Simulation summary

monoclinic Nb3 Ni5 Sb5 (C2), (100) facet, 4.6 Å thick layer by DFT (LDA) -> workfunction 4.3 eV
tetragonal Al1 Pt8 (I4/mmm), (100) facet, 16.5 Å thick layer by r2SCAN+SOC -> workfunction 5.1 eV
orthorhombic Mo2 Si8 V1 W1 (Cmm2), (010) facet, 11.7 Å thick layer by DFT (PBEsol) -> workfunction 4.4 eV
RhZn2Ga (P21/m), (010) surface, 8.3 Å film by TM -> workfunction 4.6 eV
monoclinic Ga1 In6 Sn2 (C2/m), (100) facet, 6.2 Å thick layer by optB88-vdW -> workfunction 4.3 eV
tetragonal ordered SrMg$_{0.8}$Zn$_{0.2}$ (P4/mmm), (101) facet, 15.9 Å thick layer by BEEF-vdW -> workfunction 3.0 eV
cubic Mo1 Nb1 W2 (F-43m), (110) facet, 6.7 Å thick layer by DFT (PBEsol) -> workfunction 4.8 eV
V2Pd3 (Cmcm), (110) surface, 8.9 Å film by r2SCAN+rVV10 -> workfunction 4.1 eV
monoclinic N5 Sc4 Y1 (C2/m), (100) facet, 4.6 Å thick layer by DFT (PBEsol) -> workfunction 3.8 eV
rhombohedral C2 Si1 W1 (R3m), (11-20) facet, 9.3 Å thick layer by DFT (r2SCAN) -> workfunction 4.6 eV
orthorhombic Ca1 Ga2 Pt1 (Cmcm), (001) facet, 3.5 Å thick layer by BEEF-vdW -> workfunction 3.8 eV
tetragonal P1 S1 U1 (P4/nmm), (100) facet, 5.6 Å thick layer by DFT (r2SCAN) -> workfunction 3.8 eV
CoPt2Pd (P4/mmm), (110) surface, 7.6 Å film by DFT (r2SCAN) -> workfunction 5.1 eV
trigonal Hf1 In1 N1 Ti1 (P-3m1), (10-10) facet, 8.2 Å thick layer by DFT (r2SCAN) -> workfunction 3.9 eV
hexagonal O3 Ru1 (P6$_{3}$22), (11-20) facet, 4.7 Å thick layer by DFT (PBEsol) -> workfunction 6.5 eV
AuBi (P63/mmc), (10-10) surface, 11.9 Å film by DFT (PBEsol) -> workfunction 4.0 eV
tetragonal Mn1 Ta2 (I4/mmm), (001) facet, 14.5 Å thick layer by DFT (PBEsol) -> workfunction 4.4 eV
orthorhombic Nb1 Pt2 (Immm), (110) facet, 4.6 Å thick layer by r2SCAN+SOC -> workfunction 4.7 eV
LaRhGa (P4/nmm), (100) surface, 4.3 Å film by WC -> workfunction 3.0 eV
orthorhombic Ag2 Te3 (Immm), (001) facet, 9.9 Å thick layer by MS-B86bl (remark: doubtful) -> workfunction 4.8 eV
rock-salt YSb (Fm-3m), (001) surface, 18.4 Å film by r2SCAN+rVV10 -> workfunction 4.2 eV
RhGa3 (P42/mnm), (100) surface, 12.9 Å film by DFT (PBEsol) -> workfunction 4.5 eV
rhombohedral Au1 Bi1 Mg2 Pd4 (R-3m), (11-20) facet, 9.1 Å thick layer by DFT (r2SCAN) -> workfunction 4.3 eV
Hg5 Mn2, film with its surfaces parallel to the (100) planes, approximately 10 Å thick, with Cd on the outermost Hg sites by DFT (r2SCAN) (remark: doubtful) -> workfunction 4.0 eV
tetragonal Al4 Ba1 Pt4 (I4/m), (001) facet, 9.2 Å thick layer by r2SCAN+SOC -> workfunction 4.4 eV
W2Fe3P (P63/mmc), (10-10) surface, 4.1 Å film by DFT (PBEsol) -> workfunction 4.8 eV
GdPt2Ge2 (P4/nmm), (100) surface, 8.5 Å film by hybrid DFT (HSE06) -> workfunction 4.2 eV
ScHfRuCo (P4mm), (110) surface, 4.5 Å film by DFT (r2SCAN) (remark: doubtful) -> workfunction 3.7 eV
Bi1 La2 N1, film with its surfaces parallel to the (100) planes, approximately 7 Å thick, with In on the outermost La sites by HISS -> workfunction 3.7 eV
tetragonal Hf2 In5 (P4/mbm), (100) facet, 10.2 Å thick layer by hybrid DFT (HSE06) -> workfunction 3.8 eV
cubic Al1 Co1 Ru1 Ti1 (F-43m), (110) facet, 8.3 Å thick layer by DFT (PBEsol) -> workfunction 4.6 eV
tetragonal N1 Ni2 Si2 Sr1 (I4/mmm), (100) facet, 3.8 Å thick layer by hybrid DFT (HSE06) -> workfunction 3.6 eV